With a collision-limit estimate on CCSD(T)//PBE0-D3(BJ), we obtain for the gas-phase reaction Sn(nPr)Cl3 → SnCl3 + nPr (remark: not checked against measurements) a log10 of an upper bound on the high-pressure rate constant in s⁻¹ (200 °C) of -11.6, a log10 of an upper bound on the high-pressure rate constant in s⁻¹ (300 °C) of -6.1 and a log10 of an upper bound on the high-pressure rate constant in s⁻¹ (400 °C) of -2.3.